{"formula": "Ru5Co", "sg": "R32", "case": "neutral O interstitial, 24-atom cell, Ru-rich", "xc": "LDA", "remark": "doubtful: it includes the strain energy of another functional's geometry", "formation enthalpy [eV]": 0.37}
{"formula": "Nb₂W₃Mo₄(112̄0) slab", "sg": "P3̄m1, #164", "case": "film thickness 8.9 Å", "xc": "r2SCAN", "calculated electronic band gap [eV]": 0.00}
{"formula": "KTlI₂(112̄0) slab", "sg": "R3̄m, #166", "case": "film thickness 4.9 Å", "xc": "PBEsol", "conduction band minimum below the vacuum level [eV]": 1.98}
{"formula": "Mg₄NiO₅", "sg": "C2/m, #12", "case": "Ga_Ni defect, 1-in-5 replacement", "xc": "r2SCAN", "total spin moment per cell [μB]": 7, "max. atomic spin moment ms [μB]": 1.541}